Simulation summary

r2SCAN meta-GGA gives Pd at the Σ19 (331)[1-10] symmetric tilt grain boundary in fcc Cu (one solute atom per 1.11 nm²) (remark: this method missed its lab check) an E_seg at the most favorable segregation site, relative to a substitutional site in bulk Cu (negative if bound) of -0.19 eV.
rev-vdW-DF2//r2SCAN+rVV10 predicts that the ligand transfer O* + WOF4 → O-WOF3* + F*, which hands F to a top Zn atom (originally bonded to 3 O) on bare wurtzite ZnO(10-10) (1.34 nm² cell) (remark: not checked against measurements) has an adsorption energy before reaction (negative if bound) of -2.11 eV, a reaction energy ΔE_r from the isolated reactants to the product of -1.67 eV and a reaction energy from the separated reactants to the product, at the best site found of -1.79 eV.